compound & symmetry & case & method & remark & substitution energy [eV] \\
\hline
S₃Zr & P2₁/m & Zr-site Ni (NiZr), 1 in 8 & optPBE-vdW & - & 5.66 \\
AgCr₂S₄ & I4₁/amd & Ag-site Hg (HgAg), 1 in 4 & HSE & doubtful: it includes the strain energy of another functional's geometry & -0.85 \\
CsAgTeS3 & P21/c & Mg substituting for Ag, 1 in 4 & r2SCAN+rVV10 & doubtful & -1.80 \\
C₄Mo₂TaW & P3m1 & C-site N (NC) (next to 3 Ta and 3 W), 1 in 16 & r²SCAN & - & -1.82 \\
WAl5 & P6322 & Pt substituting for Al (site 3 of 3), 1 in 30 & GGA-PBEsol & - & -1.16 \\
Cr₇Se₈ & C2/m & Se-site Br (BrSe) (site 1 of 3), 1 in 16 & PET-OMat-S (machine-learned potential) & - & 0.63 \\
Sb4Te3 & C2/m & P substituting for Te (site 2 of 3), 1 in 18 & PET-OMAD-S+D3(BJ) (machine-learned potential) & - & 0.59 \\
anti-CdI2-type Ti2O & P-3m1 & N substituting for O, 1 in 9 & GGA-PBEsol & - & 1.33 \\
AuCoIn₃ & P3m1 & In-site Sn (SnIn) (9-fold site), 1 in 18 & HSE & - & 0.10 \\
AlHfPtRh & I-4m2 & Hf-site Sc (ScHf), 1 in 8 & r²SCAN & - & -0.42 \\
6R-S₂Ta & R3m & Ta-site Ti (TiTa) (site 1 of 2), 1 in 8 & rVV10 & - & -1.01 \\
Y4SiSeS2 & P2/m & Zr substituting for Y (next to 3 S, 1 Se and 2 Si), 1 in 16 & GGA-PBEsol & - & 1.00 \\
CaPt₈Y₃ & P3m1 & Pt-site Ni (NiPt) (site 2 of 4), 1 in 24 & GGA-PBEsol & - & 0.66 \\
tetragonal scheelite BiO₄V & - & Bi-site P (P(Bi)), 1 in 4 & r²SCAN & - & 0.77 \\
BaCuBi & P63/mmc & Ge substituting for Bi, 1 in 8 & PBEsol+D3(BJ) & doubtful: it includes the strain energy of another functional's geometry & 0.61 \\
Ag₂Cl₃Na & I4/mmm & Cl-site I (ICl) (next to 5 Ag and 1 Na), 1 in 15 & PET-MAD-S 1.6 (machine-learned potential) & - & 0.68 \\